Simulation summary

We ran r2SCAN meta-GGA on WMoSi4 (P21/m) and found that its average DOS within approximately ±0.4 eV of the Fermi level is 0.101 states/eV per atom.